Compound  System  Theory  Remark  Result
OCH$_3$-functionalized α-cristobalite SiO$_2$(101) (4.9 groups nm⁻²)  reaction OMe* + MoCl5 → Cl* + MoCl4(OMe), A = 1.63 nm², P = 10 Pa  transition-state theory on HSE06-D3(BJ)//r2SCAN+rVV10  r2SCAN+rVV10 missed its lab check on sticking probabilities; an approximate top, which may be no true saddle; with estimated vibrations  k$_B$ T² d ln k/dT for the reaction from the adsorbed state at 250 °C 1.22 eV; log10(k/s⁻¹) from the adsorbed state at 250 °C -0.2; log10 of the reverse rate constant in s⁻¹ at 250 °C -0.2; log10 of the reaction probability per impingement at T = 250 °C -11.1
aminated m-HfO$_2$(001) with 3.8 bridging NH$_2$/nm² and 3.8 bridging OH/nm²  reaction O-H* + MoOCl4 → O-MoOCl3* + HCl, A = 1.06 nm², P = 10 Pa  transition-state theory on rev-vdW-DF2//r2SCAN+rVV10  this method missed its lab check on sticking probabilities; a higher saddle may lie on the way; an unconfirmed saddle; from a constrained structure, not a true saddle; the slab has a lower form; with estimated vibrations  k$_B$ T² d ln k/dT for the reaction from the adsorbed state at 250 °C 0.14 eV; log10(k/s⁻¹) from the adsorbed state at 250 °C 11.5; log10 of the reaction probability per impingement at T = 250 °C -0.6